Formula  Symmetry  Method  Magnetic moment [Bohr magnetons per atom]
Bi2Fe4O9  Pbam, No. 55  r2SCAN+U  0.00
LaCo2Cu3  Cmmm, No. 65  r2SCAN  0.00
Sc4C2SBrCl  P63mc, No. 186  r2SCAN  0.00
KNi6O12  I4/m, No. 87  r2SCAN  0.05